First-principles data

Within r2SCAN+rVV10, layered hexagonal ZnO doped with 25 cat% Cd, held flat (clamped to the wurtzite phase's (0001) plane at +2% biaxial strain, one quasi-random Zn36Cd12O48 cell) is found to have a Bader charge of Zn (average) of 1.30 e, a Bader charge of Cd (average) of 1.23 e and a Bader charge of O (average) of -1.28 e.
Within r2SCAN+rVV10, layered hexagonal (held flat) ZnO with Ca on 8.33% of the cation sites (clamped to the wurtzite phase's (0001) plane at -2% biaxial strain, one quasi-random Zn44Ca4O48 cell) is found to have a Bader charge of Zn (average) of 1.27 e, a Bader charge of Ca (average) of 1.54 e and a Bader charge of O (average) of -1.29 e.